{"formula": "supported Ag_3 cluster on bare RuO2(110)", "case": "unreacted with the surface", "xc": "r²SCAN+rVV10", "remark": "this method missed its lab check; the slab's magnetism may be an artefact", "energy of the non-flat (heaped or upright) geometry referenced to the flat-lying geometry [eV]": 0.35}